Task: estimate the rev-vdW-DF2//PBE0-D3(BJ) result for the gas-phase reaction cyclo[C(CH2CH3)(SiH3)CHCHCHCH] → cyclo[C(CHCH3)CHCHCHCH] + SiH4 (remark: the same calculation in ωB97M-V missed its lab check on main-group barriers).
Answer: Eyring activation enthalpy at 298 K (single step) 252.7 kJ mol⁻¹

Task: estimate the PW6B95-D3(BJ)//ωB97X-D3(BJ) result for the gas-phase formation of Rh(CH2CHCH2)2(CH3O) and CH3CHCH2 from Rh(CH2CHCH2)3 and CH3OH by protonolysis (remark: the same calculation in ωB97M-V missed its lab check on activation energies; the saddle lies below the separated products).
Answer: activation enthalpy at 298 K relative to the separated reactants on the singlet surface 52.1 kJ mol⁻¹

Q: What does CCSD(T)//ωB97X-D3(BJ) give for the oxidative addition reaction PtCl2(CO)2 + CH4 → PtH(CH3)Cl2(CO)2 in the gas phase (remark: the same calculation in ωB97M-V missed its lab check on activation energies; its basis overbinds saddles with such heavy atoms, so the barrier is probably too low)?
A: The activation enthalpy at 298 K relative to the separated reactants on the singlet surface is 211.2 kJ mol⁻¹.

Task: estimate the ωB97M(2)//PBE0-D3(BJ) result for the gas-phase reaction Sn(vinyl)4 → SnH(vinyl)3 + C2H2 (remark: not checked against measurements).
Answer: one-step enthalpy of the transition state relative to the reactants at 298 K 340.1 kJ mol⁻¹